[r2SCAN+rVV10 with HSE06 band edges] TiF4 (space group Pnma), interstitial Li, in the growth that favours it most (remark: further charges may be stable): defect formation energy of the +1 charge state for EF at the valence band edge = -5.67 eV, defect formation energy of the -1 charge state for EF at the valence band edge = 6.99 eV
[r2SCAN with HSE06 band edges] delta′-SrSiO3, Si vacancy defect, Wyckoff position 4e (0.16, 0.09, 0.41), at the chemical potential limit most favorable to the defect: defect formation energy of the +2 charge state for EF at the valence band edge = 3.29 eV, defect formation energy of the +1 charge state for EF at the valence band edge = 3.64 eV, defect formation energy of the 0 charge state for EF at the valence band edge = 4.87 eV, defect formation energy of the -1 charge state for EF at the valence band edge = 6.99 eV, defect formation energy of the -2 charge state for EF at the valence band edge = 10.50 eV, defect formation energy of the -3 charge state for EF at the valence band edge = 14.10 eV
[r2SCAN] CoRu (space group Pmma), (101) surface, ending in Co over Ru: work function Φ = 4.6 eV
[r2SCAN with HSE06 band edges] Al7BN8 (space group Cm), antisite B on the Al sublattice, 2a site (0.52, 0, 0.0), most favorable growth conditions for the defect (remark: further charges may be stable): defect formation energy of the +2 charge state for EF at the valence band edge = 0.39 eV, defect formation energy of the +1 charge state for EF at the valence band edge = 0.39 eV, defect formation energy of the 0 charge state for EF at the valence band edge = 1.43 eV
[r2SCAN with HSE06 band edges] AuOF (space group R-3), Cl on O's site, in equilibrium with the phases into which the crystal would decompose: defect formation energy at mid-gap = 1.87 eV
[r2SCAN] La2Mg4IrPd(010) slab (space group Amm2), top layer La2Mg4IrPd, then La2Mg4IrPd: direction-averaged surface stress (tensile positive) = 0.7 N/m
[r2SCAN] EuPdGa3(101) slab (space group Cmcm), top layer Ga, then EuPdGa: local magnetic moment of the topmost Eu atoms = 6.86 Bohr magnetons
[r2SCAN+rVV10 with HSE06 band edges] Ag3NbS4 (space group P-43m), S vacancy defect: (0/1−) acceptor level above the valence band = 2.31 eV, (0/1−) acceptor level below the conduction band = 0.25 eV
[r2SCAN with HSE06 band edges] chalcopyrite BeGeAs2, Ge vacancy defect, growth conditions giving the lowest defect formation energy (remark: further charges may be stable): defect formation energy of the +2 charge state for EF at the valence band edge = 2.22 eV, defect formation energy of the +1 charge state for EF at the valence band edge = 1.94 eV, defect formation energy of the 0 charge state for EF at the valence band edge = 1.97 eV, defect formation energy of the -1 charge state for EF at the valence band edge = 3.71 eV, defect formation energy of the -2 charge state for EF at the valence band edge = 4.58 eV, defect formation energy of the -3 charge state for EF at the valence band edge = 5.75 eV
[r2SCAN+rVV10] InP0.244As0.756 (space group F-43m), random alloy: energy of mixing = 2.8 meV atom⁻¹, regular-solution interaction parameter = 0.030 eV per shared site, density = 5.41 g/cm3, relative volume deviation from Vegard's law = -0.1 %
[r2SCAN] (TaxTi1−x)2GaC (x = 0.25) (space group P63/mmc), random solid solution: V/N = 14 Å3/atom
[r2SCAN] Cu2O (space group Pn-3m), Mg on Cu's site next to Mg on Cu's site (remark: the host may rearrange around Mg_Cu–Mg_Cu(0)): (2+/0) transition level above the valence band = -0.17 eV
[r2SCAN] Cr2N (space group P-31m), Sb at infinite dilution (remark: it replaces Cr; with a chemical potential of 0.0 eV for the replaced atom): solution energy referenced to the solute's elemental chemical potential = 4.01 eV
[r2SCAN with HSE06 band edges] MoO3 (space group P63/m), interstitial Li (remark: further charges may be stable): FWHM at 300 K of the luminescence from hole capture by a centre of charge 0 = 0.64 eV
[r2SCAN] theta-Al2O3 (space group C2/m), F on O's site next to N on O's site: metastable (1−/2−) double acceptor level above the valence band = 5.29 eV
[r2SCAN+rVV10 with HSE06 band edges] ordered Cd0.25Zn0.75Te (space group P-43m), Cd vacancy defect, growth conditions giving the lowest defect formation energy: defect formation energy of the +4 charge state for EF at the valence band edge = 2.79 eV, defect formation energy of the +3 charge state for EF at the valence band edge = 2.27 eV, defect formation energy of the +2 charge state for EF at the valence band edge = 2.05 eV, defect formation energy of the +1 charge state for EF at the valence band edge = 2.17 eV, defect formation energy of the 0 charge state for EF at the valence band edge = 1.87 eV, defect formation energy of the -1 charge state for EF at the valence band edge = 1.94 eV